DFT results

Formula & System & Functional & Remark & O K-edge onset energy (σ = 0.25 Mb) [eV] & Center of gravity of the O K-edge absorption from 528 to 548 eV [eV] & Position of the only O K-edge absorption peak [eV] \\
\hline
amorphous InGaZnO$_{4}$ cooled from the melt at 3 K/ps & O atom (neighbours Ga at 1.84 Å (which has 4 O), Ga at 1.85 Å (5 O), Zn at 2.04 Å (4 O)), defect-free, quenched sample 4, 1 eV broadening, energy scale calibrated to ZnO's measured peak & r2SCAN with half a core hole & such values missed their lab check; a learned potential made the glass & 533.24 & 538.79 & 537.2 \\